We ran HSE on a substitutional germanium impurity at the silicon site in sinoite (disilicon dinitride oxide) (net magnetization 1 μB (q = -1), 0 μB (q = -2)) (remark: one charge is never the lowest (negative U); it has rearranged away from the named sites; the same atoms are lower as another defect) and found that its transition level above valence band (-1/-2) is 4.97 eV and its transition level below conduction band (-1/-2) is 1.62 eV.

When Ag on Zn's site next to interstitial H in wurtzite ZnO [P63mc] (in its lowest form at each charge) is calculated with DD-r2SCAN (remark: not checked against measurements), the transition level above valence band (+1/0) is 0.96 eV, the pressure coefficient of the transition level's height above the valence band (+1/0) is 0 meV/GPa and the pressure coefficient of the transition level's depth below the conduction band (+1/0) is 16 meV/GPa.

When interstitial hydrogen complexed with a substitutional oxygen impurity at the nitrogen site in α-gallium mononitride (total magnetic moment 1 μB for q = +1 and 0 μB for q = 0, metastable configuration at q = +1) is calculated with DD-r2SCAN (remark: one charge is never the lowest (negative U); the pair isn't bound at some charges), the transition level above valence band (+1/0) is 1.35 eV and the transition level below conduction band (+1/0) is 2.34 eV.

When a substitutional zinc impurity complexed with a substitutional indium impurity in diamond cubic elemental silicon [Fd-3m] (lowest formation energy configuration for each q) is calculated with DD-r2SCAN, the transition level above valence band (0/-1) is 0.25 eV, the pressure coefficient of the transition level's height above the valence band (0/-1) is -1 meV/GPa and the pressure coefficient of the transition level's depth below the conduction band (0/-1) is -16 meV/GPa.

We ran r2SCAN with HSE06 band edges on a substitutional cobalt impurity at the silicon site in Si2CN4 (silicon carbodiimide nitride) [Aea2] (remark: less sure for a partly filled d or f shell; the host's gap may be too narrow; this method missed its lab check) and found that its transition level above valence band (+1/0) is 0.56 eV, its transition level below conduction band (+1/0) is 5.21 eV, its transition level above valence band (0/-1) is 1.58 eV, its transition level below conduction band (0/-1) is 4.20 eV, its transition level above valence band (-1/-2) is 3.22 eV and its transition level below conduction band (-1/-2) is 2.55 eV.

We ran DD-RSH-CAM + a hydrogenic model with r2SCAN's band mass on interstitial copper in ordered Mg0.5Zn0.5O [Pmc21] (ordered alloy) (remark: a lower state may be missing; less sure for a partly filled d or f shell; the host's gap may be too wide; this method missed its lab check) and found that its transition level above valence band (+1/0) is 5.65 eV and its transition level below conduction band (+1/0) is 0.08 eV.

When an adatom of Ni on the S face on free-standing monolayer MoSSe (Janus 2H) is calculated with r2SCAN+rVV10 (remark: such values missed their lab check), the transition level above valence band (+1/0) is 0.11 eV, the transition level below conduction band (+1/0) is 1.55 eV and the transition level relative to the vacuum level (+1/0) is -5.77 eV.

When nickel interstitial in amorphous TiSi2O6 (averaged over cells with only the lowest-energy site of each counted) is calculated with DD-PBE0 on r2SCAN geometries (remark: not checked against measurements; a learned potential made the glass; an electronic state is unsure), the transition level above valence band (+1/0) is 5.93 eV.